According to HSE06, Au$_3$VSe$_4$ [P$\bar{4}$3m] (-0.75% biaxial strain in the (110) plane) has a volumetric mass density of 7.219 g cm⁻³, a mean nearest-neighbour (NN) spacing of 2.449 Å, a shortest bond length from Se to its first coordination sphere of 2.389 Å, a maximum first-shell bond length around selenium of 2.552 Å and an ε$_{zz}$ (z normal to the (110) plane) of 0.657 %.
At the r²SCAN level, Zr$_3$N$_2$ [R3m] shows a volumetric mass density of 6.869 g cm⁻³, a mean nearest-neighbour (NN) spacing of 2.268 Å, a length of lattice vector a of 3.240 Å, a unit-cell edge length c of 24.06 Å and a mean distance between the Zr site and its first-shell neighbors of 2.294 Å.